{"compound": "Hf2V", "space_group": "P-3m1", "method": "GGA-PBE", "density of states within about 0.2 eV of the Fermi level [states/eV per atom]": 1.024}